Simulation summary

Calculations on the ligand transfer F* + AlCl(CH3)2 → CH3* + AlFCl(CH3), which hands CH3 to a top Al atom (originally bonded to 2 O and 2 F; already with 2 CH3 in place of as many F) on fluorinated α-Al2O3(0001), with 10.2 F per nm² (1.37 nm² cell) with ωB97M-V//r2SCAN+rVV10 (remark: not checked against measurements; other bonds change too; the product has a lower form; the starting surface has a lower form) yield a ΔE_rxn (separated reactants → separated products) of 3.24 eV and a desorption energy (E_des) of the gas-phase product of 2.57 eV.
Calculations on the band of the O-H stretch of hydrogen-bonded OH bonded to two Hf (2 modes per cell) at the reacting site before the step O-H* + ZrCl4 → O-ZrCl3* + HCl on hydroxylated monoclinic HfO2(-111), with 2.3 terminal OH and 2.3 bridging OH per nm² (1.3 nm² cell) with r2SCAN+rVV10 yield an average bond length for the stretching mode of 0.997 angstrom, a bond-parallel Cartesian force constant k_∥ between the two bonded atoms of 34.0 eV/Å² and a HB length (H...O) of 1.73 angstrom.
With rev-vdW-DF2//r2SCAN+rVV10, we obtain for the etch step *AlCl2 + Cl2(g) → *AlCl2-Cl + Cl (on 1 Al and 1 N), where Cl is shared with Al (Cl2 splitting its Cl-Cl bond; once the site has reacted with 2 Cl2) on bare AlN(10-10) (0.93 nm² cell) (remark: not checked against measurements; a barrierless path may exist; a higher saddle may lie on the way; a lower path may exist; the saddle covers only a later part of the step) a barrier height measured from the initial state of the reaction path of 0.09 eV and an apparent activation barrier relative to the separated reactants of -2.95 eV.
Calculations on a complex of a C antisite on the Si site and P incorporated on the Si sublattice (C_Si–P_Si) in 4H-silicon carbide (4H polytype, charge -1, C1 symmetry, local vibrational mode: the only one found about its light atoms, mainly a stretch of C-P) with r2SCAN meta-GGA (remark: further local modes may be missing; may lie within the host's longitudinal optical band) yield a fraction of the mode's kinetic energy on a C atom 1.71 Å from the defect's P atom of 0.74 and a fraction of the mode's kinetic energy localized on the defect's P atom of 0.12.
Calculations on a surface Ga atom (bonded to 3 N, and to N of the adsorbate; 0.1 Å below the adsorbate-free surface's top heavy atom; one of 2 alike) beside reacted SiH(NMe2)3 (split into C4H13N2Si (on Ga and N) and C2H6N (on Ga)) on GaN(10-10) (clean surface) (surface coverage 1.01 nm⁻²) with HSE06 ΔSCF on r2SCAN+rVV10 geometries (remark: its lab check passed, but had no case like this; other products may be lower) yield a Ga 2p3/2 binding energy shift relative to the substrate peak of 0.19 eV.
With ωB97X-D3(BJ), we obtain for gaseous LaPhCl2⁺ (doublet, rearranged, cation of: dichloro(phenyl)lanthanum) a zero-point vibrational energy of 2.510 eV.
Calculations on the gas-phase dissociative ionization e⁻ + Sn(vinyl)3 → Sn(vinyl)2⁺ + C2H3 + 2 e⁻ with CCSD(T)//ωB97X-D3(BJ) (remark: not checked against measurements) yield a thermodynamic threshold (T = 0 K) of 9.70 eV.
With LAK on r2SCAN geometries, we obtain for a Ga atom (bonded to 4 O; 3.98 Å from the defect) at an O vacancy (charge 0; the missing O was bonded to 3 Ga; nearest metals Ga at 1.2 Å, Ga at 1.7 Å, Ga at 2.6 Å, Ga at 3.1 Å and Ga at 3.1 Å) in amorphous Ga-Zn oxide (Ga:Zn = 5:1) (remark: such values missed their lab check; a learned potential made the glass; includes a lasting rearrangement of the glass) a quadrupole interaction constant C_Q of the ⁷¹Ga nucleus of 8.4 MHz.
With rev-vdW-DF2//r2SCAN+rVV10, we obtain for the reaction Cl* → Cl(g) (desorption of a radical) at a surface Ga atom on otherwise clean GaAs(110) surface (next to an unterminated As atom, 1.35 nm² supercell) (remark: not checked against measurements) an energy of desorption of 2.72 eV.
With optB88-vdW//rev-vdW-DF2, we obtain for SiHI2(ads) on (Co,Si)-terminated CoSi(100) with CH2CHCH2(ads) already present at 3.4 nm⁻² (cell cross-section 1.17 nm^2) (remark: the same calculation in rev-vdW-DF2 missed its lab check on clean surfaces; the layer rearranges into a higher form than its reference, and a lower one may exist) a formation energy E_f with respect to gaseous HI, SiH4 and H2 of -2.80 eV and an adsorption energy penalty vs. the clean surface (positive = weaker binding) of 0.86 eV.
Calculations on an ordered monolayer of the carboxylic acid C12H25NO2 (R-COOH → RCOO* + H*, R = 11-aminoundecyl, H* on a surface anion) on bare monoclinic ZrO2(-111) with optB88-vdW on rev-vdW-DF2 geometries (remark: this kind of calculation missed its lab check) yield a surface coverage giving the lowest energy per molecule, out of 2.25 and 4.51 of 2.25 molecules/nm².
Calculations on the surface reaction O3_ads → O2_ads + O_ads on Rh(111) with 9.9 × 10¹⁴ cm⁻² of preadsorbed CO (cell cross-section 1.01 nm^2) with rev-vdW-DF2 (remark: not checked against measurements; it may split as it lands) yield a ΔE_rxn (species adsorbed separately) of -1.87 eV.
With transition-state theory on r2SCAN+rVV10, we obtain for the reaction Hf-O + NH3 → Hf-NH2 + H-O of one molecule with one Hf-O bond in glassy HfAl2O5 (reaction at one typical 2 Å bond, where the attacked Hf has 7 O ligands and the departing O binds 1 Al and 2 Hf at 103° and 121° to that bond) (remark: not checked against measurements; a learned potential made the glass; other bonds change too; may be several orders of magnitude too high; the search is unsure in glasses with a metal; the attacked bond doesn't fully break; no tunnelling or back reaction) an intrinsic rate constant at 25 °C with the molecule in place at the bond (log10 of the value in s⁻¹) of -14.5 and a reaction rate per bond at 25 °C in equilibrium with a gas reservoir at 1 bar (log10 of the value in s⁻¹) of -36.5.
With optB88-vdW//rev-vdW-DF2, we obtain for (CH3)3CN-precovered Mo(321) (3.0 (CH3)3CN per nm²) with adsorbed HCOO (cell cross-section 1.67 nm^2) (remark: the same calculation in rev-vdW-DF2 missed its lab check on clean surfaces; the layer rearranges into a higher form than its reference, and a lower one may exist; the layer has a lower arrangement that the search missed; the search may have missed a lower arrangement of the layer) a formation energy E_f with respect to gaseous H2O, CH4 and H2 of -0.52 eV.
With HSE06 + one-dimensional multiphonon theory, we obtain for Tc incorporated on the Ti sublattice (Tc_Ti) in rutile (titanium dioxide) (total magnetic moment 1 μB for q = +2 and 2 μB for q = +1) (remark: depends on the cell's size; the host also self-traps holes; depends on where the coupling is taken; such values missed their lab check badly, and real capture can be far faster) a hole capture cross section by direct multiphonon emission at 300 K for the defect in charge state +1 of 4.9e-16 cm², a hole capture cross section by direct multiphonon emission at 150 K for the defect in charge state +1 of 4.2e-16 cm², a hole capture cross section by direct multiphonon emission at 450 K for the defect in charge state +1 of 5.9e-16 cm², a direct multiphonon rate coefficient for hole capture at T = 300 K into the defect with initial charge q = +1 of 3.5e-09 cm³/s and an activation energy of the hole capture cross section near 300 K for charge state +1 of 0.01 eV.
With HSE06 hybrid DFT, we obtain for an Al vacancy near the interface of pseudomorphic Al0.5Ga0.5N on GaN(0001) (6.0 Å into the Al0.5Ga0.5N from interface 2, the N face, (000-1), of GaN against Al0.5Ga0.5N, at a site bonded to 4 N) (remark: one site in one model) a M_tot (spin) for charge state -1 of 2 Bohr magnetons, a closest N–N distance across the vacancy at charge -1 of 3.43 angstrom and a Hirshfeld spin on the main spin-bearing atom, N, q = -1 of 0.73 Bohr magnetons.
With TASK on r2SCAN+rVV10 geometries, we obtain for a shorted capacitor of wurtzite Al0.67Sc0.33N (0001) between Mo(110) electrodes (8 cation planes thick, ordered alloy with zigzag chains of the rarer cation, bcc Mo strained to fit the film, abrupt single-domain model, with 1/3 H added for each outermost cation at its top interface, polarized toward the top interface) (remark: the same calculation in HSE06 missed its lab check) an electron SBH at the interface on the tail side of the polarization vector of 1.42 eV, a φ_Bn at the interface where P points from the film into the electrode of 1.74 eV, an E_F − E_V at the interface that the polarisation points away from of 2.58 eV and a hole barrier height for polarization directed toward the interface of 2.26 eV.
With r2SCAN ΔSCF, we obtain for the nearest metal to an H on metal at an O vacancy holding two H (charge 0) in amorphous In-Zn-O with In:Zn = 2:1 (remark: not checked against measurements; a learned potential made the glass; some sites aren't minima in HSE06; some sites include a lasting rearrangement of the glass) a ΔE_B(In 3d) relative to the In average in the defect-free film (mean of 12 sites where the atom is In) of -0.06 eV, an In 3d binding energy minus its mean value in the defect-free film (minimum over 12 In sites) of -0.55 eV, a highest indium 3d binding-energy shift among the 12 sites occupied by indium, with that element's mean in the defect-free film taken as zero of 0.22 eV, an In 3d binding energy shift scatter (1σ, 12 sites where the selected atom is In) of 0.26 eV, an In 3d XPS binding energy shift from the indium average of the defect-free film, mean of the 6 sites coordinated to 4 O and 1 H of 0.07 eV and an In 3d XPS binding energy shift from the indium average of the defect-free film, mean of the 5 sites coordinated to 5 O and 1 H of -0.27 eV.
Calculations on Ti incorporated on the Mg sublattice (Ti_Mg) in magnesium oxide (MgO) (Fm-3m, #225) (charge 0, spin 1, about C2h symmetry, nucleus: Ti with 6 O at 2.14 to 2.19 Å, part of the defect and with the most spin) with HSE06 hybrid DFT (remark: transition-metal guests' couplings missed their lab check; the orbital term is left out, and may be large) yield a ⁴⁷Ti anisotropic hyperfine coupling b (A∥ = a + 2b) of -6.89 MHz.
Calculations on the etch step *Ta + *OH + HF(g) + NH3(g) → *Ta-F + H2O(g) + NH3(g) (HF turning OH into H2O, with NH3 as the proton's relay) on a-Ta2O5 with 4.7 surface OH sites per nm² (at a site with one Ta that starts bonded to O at 1.88, O at 1.89, O at 1.90, O at 1.91 and O at 2.05 Å, 1.27 nm² cell) with rev-vdW-DF2//r2SCAN+rVV10 (remark: not checked against measurements; a higher saddle may lie on the way; one patch of a glass that a learned potential made; the saddle covers only a later part of the step; the surface is metastable, as it has a lower form) yield a forward barrier from the starting geometry of the path of 0.02 eV and a transition state energy E_TS referenced to the free reactants of -1.84 eV.
Calculations on zirconium-doped, cation-deficient Zn0.67Mg0.33O, hexagonal BN-like polymorph with planarity enforced, 2.08% dopant and 2.08% compensating vacancies on cation sites (fully relaxed, single Zn30Mg16ZrO48 SQS) with r2SCAN+rVV10 yield a CN_eff(O) of 4.5 and a mean O bond length of 2.027 angstrom.
Calculations on a Ga atom (neighbours O at 1.80, 1.83 and 1.83 Å; H at 1.70 Å; nearest metal Zn at 3.16 Å; 1.7 Å from the defect) at an O vacancy holding one H (charge +1; as H on metal; the missing O was bonded to 1 In, 1 Ga and 1 Zn; nearest metals Ga at 1.9 Å, Zn at 1.9 Å, In at 2.2 Å, Ga at 3.5 Å and Ga at 3.5 Å) in a-InGaZnO4 model prepared by cooling at 3 K/ps with r2SCAN meta-GGA (remark: not checked against measurements; a learned potential made the glass; without the cell's charged background, about 0.2 eV higher per unit of positive charge; with the core hole its sign may differ) yield a Ga 1s BE shift (initial state only) vs. mean Ga BE of the defect-free film of 0.81 eV and an initial-state gallium 1s core-electron binding energy minus that of the same atom without the defect of 0.72 eV.
Calculations on indium phosphide (InP) (P6_3mc, #186) (WZ, (10-10)[-12-10] shear loading, other σ_ij = 0) with r2SCAN meta-GGA yield a strain normal to the shear plane at 1.4% shear strain of 0.0 %, a strain normal to the shear plane at 3.5% shear strain of 0.1 %, a strain normal to the shear plane at 7% shear strain of 0.4 %, a strain normal to the shear plane at 10.5% shear strain of 0.8 %, a strain normal to the shear plane at 14% shear strain of 1.4 % and a strain normal to the shear plane at 17.5% shear strain of 2.0 %.
With RPBE on r2SCAN geometries, we obtain for Li_Ni in a-Ni50Zr50 (site average) (remark: not checked against measurements; a learned potential made the glass; only 2 sites gave a value) a ΔE_sub, reference: bulk Li, bulk Ni of 1.72 eV.
With PBEsol on r2SCAN+rVV10 geometries, we obtain for a (111) superlattice composed of the perovskites CaTiO3 and CaHfO3 (period of 2 and 2 cation planes, no applied stress, Pc, pseudocubic lattice vectors with a ≤ b ≤ c) (remark: not checked against measurements) a mean Ca Born charge Z* parallel to a of 2.39 e, an average Z*_bb(Ca) of 2.44 e, a mean Ca Born charge Z* parallel to the c axis of 2.44 e, a mean Ti Born charge Z* parallel to a of 6.40 e, an average Z*_bb(Ti) of 6.37 e and a mean Ti Born charge Z* parallel to the c axis of 6.37 e.
Calculations on a Zn atom (bonded to 3 O; to 4 O without the defect; 2.45 Å from the defect) at interstitial H (charge +1; as a hydroxyl; nearest metals Zn at 2.5 Å, In at 2.6 Å, In at 2.6 Å, In at 2.7 Å and In at 3.1 Å) in amorphous In-Zn-O with In:Zn = 1:1 with HSE06 on r2SCAN geometries (remark: such values missed their lab check; a learned potential made the glass; includes a lasting rearrangement of the glass) yield a zinc-67 quadrupolar coupling C_Q of 58.1 MHz.
Calculations on Hg-doped GaAs (F-43m, 6.25% of Ga sites substituted, 1.4×10²¹ cm⁻³) (regularly spaced neutral dopants, constrained to the pristine r2SCAN cell, no SO coupling) with HSE06 on r2SCAN geometries (remark: this method missed its lab check) yield a calculated Δ(E_C − E_V) of the pristine host with the same density p of jellium-compensated holes of -0.024 eV, an absorption-edge upshift ΔE (undoped host + jellium, same hole concentration p) of 0.633 eV, a hole effective mass from the plasma frequency (undoped host in jellium, same p) of 0.429 m_0 and an unscreened plasmon energy of the undoped host at matched hole density in a homogeneous neutralizing background of 2.10 eV.
Calculations on Al on Zr's site next to N on O's site in HfZrO4 (Pc) (polar orthorhombic phase, Hf and Zr in alternate (001) planes, charge +1, spin 1/2, on the O site with 1 Hf and 2 Zr at a mean 2.11 Å, about C1 symmetry, nucleus: Hf with 7 O at 2.05 to 2.27 Å, 3.06 Å from the atom with the most spin) with HSE06 hybrid DFT (remark: the isotropic part lacks core polarization) yield an isotropic hyperfine coupling constant of ¹⁷⁷Hf of 27.7 MHz and a dipolar ¹⁷⁷Hf hyperfine coupling constant T (A∥ = a_iso + 2T) of 2.27 MHz.
With LAK on r2SCAN geometries, we obtain for an O atom (bonded to 1 In, 1 Ga and 2 Zn; 3.13 Å from the defect) at an O vacancy (charge 0; the missing O was bonded to 2 In, 1 Ga and 1 Zn; nearest metals Zn at 1.7 Å, Ga at 2.0 Å, In at 2.4 Å, In at 2.6 Å and Ga at 3.2 Å) in amorphous In-Ga-Zn oxide (In:Ga:Zn = 4:1:1) (remark: such values missed their lab check; a learned potential made the glass) a ¹⁷O quadrupole coupling C_Q (eQV_zz/h) of 2.45 MHz.
With PW6B95-D3(BJ)//ωB97X-D3(BJ), we obtain for gas-phase ligand exchange between SiHF3 and AlH3 to form SiH2F2 and AlH2F (remark: not checked against measurements) an activation enthalpy at 298 K relative to the separated reactants on the singlet surface of -8.5 kJ/mol.
With HSE06 hybrid DFT, we obtain for Zr on Y's site next to a vacancy of Y in cubic Y2O3 (Ia-3) (charge -1, spin 1/2, on the Y site with 6 O at a mean 2.28 Å and the Y site with 6 O at a mean 2.28 Å, about C1 symmetry, nucleus: Zr with 6 O at 1.98 to 2.28 Å, part of the defect, 5.71 Å from the atom with the most spin) (remark: this charge is never the stable one; the isotropic part is numerically unsure by about 3 MHz; the isotropic part lacks core polarization) a smallest-magnitude principal value of the ⁹¹Zr hyperfine tensor of 0.05 MHz, a zirconium-91 principal hyperfine coupling (intermediate in magnitude) of 0.06 MHz and an A(⁹¹Zr) principal value (largest in magnitude) of -0.07 MHz.
Calculations on Te-substituted 2H-MoS2 (P63/mmc, 1% of S replaced, N_Te = 3.7×10²⁰ cm⁻³) (periodically doped bulk layered solid, neutral dopants, cell held at the pristine r2SCAN+rVV10 size and shape, no spin-orbit interaction) with r2SCAN on r2SCAN+rVV10 geometries (remark: not checked against measurements) yield a CB velocity ratio (doped/undoped, corrected for zone folding, at the E_F expected for 1 e⁻ per dopant) of 1.02, a spectral weight retained by the unfolded CB at the energy that one electron per dopant would fill it to of 98 %, a relative Te weight in conduction-band states at the one-electron-per-dopant filling level of 0.8 % and a site-projected conduction-band weight (replaced atom, before doping, at the level reached with one electron per dopant) of 0.3 %.